Calculated properties

With r2SCAN with semicore states, we obtain for an O atom (bonded to 4 In at 2.17 to 2.19 Å) in amorphous-phase In2O3 (no defects, quench #7) (remark: such values missed their lab check; a learned potential made the glass; the sign means little, as η is near 1) a ¹⁷O quadrupole coupling C_Q (eQV_zz/h) of 1.12 MHz.
With LDA on r2SCAN+rVV10 geometries, we obtain for Y on the Hf sublattice at the 180° domain boundary on (010) in polar orthorhombic HfO2 (Pca2_1, No. 29) (tetragonal pattern preserved, polar layers aligned, ε = +1% biaxial ⊥ polar axis, q = -1, site (0, 0, 0) in the non-polar parent cell, 53 Å² of wall per defect, O kept within its cation tetrahedron during wall motion) (remark: not checked against measurements; uncorrected for its images' field, which can attract the wall; may be far too low, as this method favours a form midway through the step) an energy barrier for the domain wall to step through the defect in the easier direction of 0.022 eV and an energy barrier for the domain wall to step through the defect in the harder direction of 0.162 eV.
With HSE06 on r2SCAN geometries, we obtain for an In atom (bonded to 6 O; 3.83 Å from the defect) at interstitial H (charge -1; as H on metal; nearest metals In at 1.7 Å, Zn at 2.2 Å, Ga at 3.0 Å, In at 3.1 Å and In at 3.5 Å) in non-crystalline In–Ga–Zn oxide with [In]:[Ga]:[Zn] = 10:1:1 (remark: such values missed their lab check, which had only other elements; a learned potential made the glass; usually not the lowest form at this charge; includes a lasting rearrangement of the glass) a ¹¹⁵In nuclear quadrupole coupling constant (C_Q) of 259 MHz.
Calculations on an N atom (in C9H17N2Zr; bonded to 2 C and Zr, and to Hf of the surface; one of 2 alike) of the adsorbed product of the step ZrCp(NMe2)3 → Zr(C5H5)(NMe2)2* + NMe2* on clean monoclinic HfO2(-111) surface (coverage 0.76 × 10¹⁴ cm⁻²) with r2SCAN on r2SCAN+rVV10 geometries (remark: the product may have lower forms) yield a Bader effective charge of nitrogen in the ground state of -1.30 e, a Bader charge on core-ionised N, counting the hole's positive charge of -1.22 e, a number of electrons gained by the adsorbate on core-hole formation from Bader analysis, which overestimates the charge transfer of 0.22 and a range of initial-state N 1s core-level shifts among like atoms (max − min) of 0.15 eV.
With r2SCAN+rVV10//rev-vdW-DF2, we obtain for CCCHCHCC(ads) on Ir(100) (remark: the same calculation in rev-vdW-DF2 missed its lab check) a formation energy relative to CH4(g) and H2(g) of 6.35 eV.
Calculations on the gas-phase dissociative electron attachment e⁻ + SbH2(NEt2) → SbH(NEt2) + H⁻ with CCSD(T)//ωB97X-D3(BJ) (remark: not checked against measurements) yield a 0 K thermochemical limit for the reaction of 1.90 eV.
Calculations on interstitial arsenic atom at a 30° Shockley partial dislocation in Si (space group Fd-3m, No. 227) (Burgers vector 1/6⟨112⟩, line along ⟨110⟩, glide plane (111), core structure: glide set, with its core atoms paired along the line, one defect per 15.4 Å of line) with DFT (r2SCAN) (remark: this method missed its lab check) yield a defect–dislocation interaction energy at defect charge q = 0, with attraction counted as positive of 2.07 eV and a defect–dislocation interaction energy at defect charge q = -1, with attraction counted as positive of 2.12 eV.
With r2SCAN+rVV10, we obtain for interstitially incorporated H close to where an amorphous HfO2 film meets a single layer of MoS2 (0.4 Å into the monolayer MoS2 from interface 2, bonded to 1 O at charge +1, bonded to 1 Hf at charge -1, Fermi level at the VBM of monolayer MoS2, against H2 molecules) (remark: one site in one model; not checked against measurements) a defect formation energy in charge state +1 of -2.28 eV, a defect formation energy in charge state 0 of 1.47 eV and a defect formation energy in charge state -1 of 2.75 eV.